DFT results

Q: What does SCAN+rVV10 give for GePtS3Se in Pm?
A: The average electron effective mass is 0.80 mₑ.

Task: estimate the HSE06 result for Ga2TeSe4 in I4/m.
Answer: average electron effective mass 0.25 mₑ

Task: estimate the mTASK result for La2Pd2O7 in Fd-3m.
Answer: average electron effective mass 0.97 mₑ

Task: estimate the HLE17 result for Mg2HgZnTe4 in R3m.
Answer: average electron effective mass 0.14 mₑ